PBEsol run on hexagonal WC (space group P-6m2), at 7.5 GPa (remark: without LO-TO splitting) finished: highest Γ-point phonon frequency = 638 cm-1
PBEsol run on GaAlP2 (space group P3m1) (remark: without LO-TO splitting) finished: highest Γ-point phonon frequency = 436 cm-1
EAM (force field) run on TiAg2Al (space group P4mm) (remark: without LO-TO splitting) finished: highest Γ-point phonon frequency = 260 cm-1
optB88-vdW run on AgLaPb₂ (space group P4/nmm, no. 129) (remark: without LO-TO splitting) finished: highest Γ-point phonon frequency = 120 cm-1
PET-OMat-S (machine-learned potential) run on Ga₃LaRh (space group I4mm, no. 107) (remark: without LO-TO splitting) finished: highest Γ-point phonon frequency = 231 cm-1
r2SCAN run on AlCu₂Pt (space group I4̄m2, no. 119) (remark: without LO-TO splitting) finished: highest Γ-point phonon frequency = 287 cm-1
PBEsol run on NiSi₂ (space group Fm3̄m, no. 225) (remark: without LO-TO splitting) finished: highest Γ-point phonon frequency = 331 cm-1
PBEsol run on Ta2RuAg (space group I4/mmm) (remark: without LO-TO splitting) finished: highest Γ-point phonon frequency = 210 cm-1
PBE run on NbZn₂ (space group Fd3̄m, no. 227) (remark: without LO-TO splitting) finished: highest Γ-point phonon frequency = 324 cm-1
PBEsol run on BeWO4 (space group F-43m) (remark: without LO-TO splitting) finished: highest Γ-point phonon frequency = 1076 cm-1
SevenNet-0 (machine-learned potential) run on TaHfC2 (space group P-3m1) (remark: without LO-TO splitting) finished: highest Γ-point phonon frequency = 571 cm-1
MS2 run on Al₆La (space group Pm3̄m, no. 221) (remark: without LO-TO splitting) finished: highest Γ-point phonon frequency = 600 cm-1
PBEsol run on TiAgGa2 (space group P-6m2) (remark: without LO-TO splitting) finished: highest Γ-point phonon frequency = 277 cm-1
PBEsol run on perovskite-type BLuRh₃ (remark: without LO-TO splitting) finished: highest Γ-point phonon frequency = 567 cm-1
PBEsol run on L21 AlPd₂Sc (remark: without LO-TO splitting) finished: highest Γ-point phonon frequency = 272 cm-1
PBEsol run on Al₃Cu (space group Cmmm, no. 65) (remark: without LO-TO splitting) finished: highest Γ-point phonon frequency = 400 cm-1